DFT results

crystal & symmetry & case & theory & remark & result & measured \\
\hline
Tl$_{2}$PbSe$_{3}$ & C2/m, no. 12 & - & SOGGA & - & DOS near E$_{F}$ (about ±0.4 eV) 0.438 states/eV per atom & - \\
BaNbSb$_{2}$O$_{8}$ & P$\bar{3}$m1, no. 164 & - & HSE06 & - & calculated band gap E$_{g}$ 0.00 eV & - \\
LaCuOS & P4/nmm, no. 129 & - & r2SCAN & - & lowest q = 0 optical phonon frequency ν$_{opt}$ (minus sign if imaginary) 62.54 cm^-1; relative permittivity ε$_{r}$ (electronic contribution, averaged over directions) 6.654; static refractive index n(0) averaged over directions 2.579 & - \\
Zn$_{3}$SiS$_{2}$F$_{6}$ & P$\bar{3}$m1, no. 164 & - & DD-r2SCANH & - & calculated band gap E$_{g}$ 6.12 eV & - \\
B$_{2}$Mn$_{2}$Y & I4/mmm & - & MACE-MPA-0 (machine-learned potential) & - & V/N 12.1 Å^3/atom & - \\
C$_{4}$H$_{10}$Cl$_{2}$N$_{10}$Zn & C2/c, no. 15 & +3.6% equibiaxial strain in (001), other strain components zero & HSE06+D3 & - & calculated band gap E$_{g}$ 5.73 eV & - \\
Zr2VS4Se2 & P3m1 & - & r2SCAN+D3(BJ) & - & magnetization M 0.11 μB/atom & - \\
AgCu$_{4}$NiBi$_{2}$ & Pm, no. 6 & - & SCAN & doubtful: it includes the strain energy of another functional's geometry & formation energy 0.19 eV/atom & - \\
CdZn5Se4Te2 & P31m & - & r2SCAN & - & V/N 25.6 Å^3/atom & - \\
LaCo4B & P6/mmm & spins ferromagnetic & r2SCAN & - & magnetization M 0.64 μB/atom & LaCo4B (CeCo4B type, P6/mmm): saturation moment per atom 0.533 μB \\
LaCe$_{2}$Fe$_{3}$Ge$_{9}$ & Fmm2, no. 42 & ε$_{biax}$ = +1.5% in the (001) plane & HSE06 & - & calculated band gap E$_{g}$ 0.00 eV & - \\
Zr8Co2N & C2/m & +2.4% uniaxial strain along [010] & PBEsol & - & E$_{strained}$ − E$_{unstrained}$ 4.723 meV per atom; σ$_{uniaxial}$ (tensile > 0) 3.629 GPa & - \\
Fe$_{2}$Pt$_{5}$Zn & I4/mmm, no. 139 & - & PBEsol & - & formation energy -0.28 eV/atom & - \\
CdGeP$_{2}$ & P$\bar{4}$m2, no. 115 & fixed CdSnP$_{2}$ cell & HSE06 & - & calculated band gap E$_{g}$ 0.00 eV & unstrained CdGeP2 (chalcopyrite, I-42d): band gap 1.72 eV (298 K, direct) \\
Co$_{2}$NiRuAl$_{4}$ & Pmm2, no. 25 & - & MACE-MPA-0 (machine-learned potential) & - & V/N 12.3 Å^3/atom & - \\
WCoPt2 & P4/mmm & - & AM05+SOC & not the ground state & magnetization M 0.07 μB/atom & - \\